Calculated properties

[r²SCAN+U] orthorhombic NiGa2O4 in No. 74: conduction-band effective mass = 0.29 mₑ
[r2SCAN meta-GGA] tetragonal Gd2Sc2Ga2O in No. 139: orbital-resolved DOS at EF for Gd 5d (eV⁻¹ per Gd atom) = 0.62, orbital-resolved DOS at EF for Gd 4f (eV⁻¹ per Gd atom) = 0.022, orbital-resolved DOS at EF for Sc 3d (eV⁻¹ per Sc atom) = 0.17, orbital-resolved DOS at EF for Ga 4s (eV⁻¹ per Ga atom) = 0.011, orbital-resolved DOS at EF for Ga 4p (eV⁻¹ per Ga atom) = 0.31, orbital-resolved DOS at EF for O 2p (eV⁻¹ per O atom) = 0.018
[r2SCAN meta-GGA] tetragonal Nd2Cu2Cd in No. 127: cell volume per atom = 23 Å³ per atom
[r²SCAN+U] orthorhombic Gd3FeO6 in No. 36: conduction-band effective mass = 11.00 mₑ
[r2SCAN meta-GGA] cubic RhPtZnIn in No. 216: absorptive part of the interband relative permittivity at 0.5 eV = 29, absorptive part of the interband relative permittivity at 0.75 eV = 23, absorptive part of the interband relative permittivity at 1 eV = 19, absorptive part of the interband relative permittivity at 1.25 eV = 17, absorptive part of the interband relative permittivity at 1.5 eV = 15, absorptive part of the interband relative permittivity at 2 eV = 14
[r2SCAN meta-GGA] rhombohedral Na4CeNp3N8 in No. 166: absolute local spin moment on Np including SOC = 1.55 μB, absolute local spin moment on N including SOC = 0.12 μB, net spin magnetic moment including spin–orbit interaction = 4.62 μB per formula unit
[HSE06 hybrid DFT] rhombohedral BiMgO3 in No. 146: calculated lowest direct bandgap = 2.63 eV, calculated Eg^SOC = 1.98 eV, calculated min. direct gap (incl. SOC) = 2.62 eV
[r2SCAN meta-GGA] orthorhombic Hf3Rh4Ge2Si2 in No. 71 (remark: metallic, and in good metals electrons carry most of the heat): Pugh's ratio B/G = 2.14, longitudinal speed of sound = 5.39 km/s, vt = 2.89 km/s, average speed of sound = 3.23 km/s, characteristic Debye temperature Θ = 384 K, κ_min = 0.99 W/m-K